According to DFT-LDA, tetragonal Ti2PbBaO6 [I4mm] has a m_h* (harmonic average over directions) of 0.853 mₑ.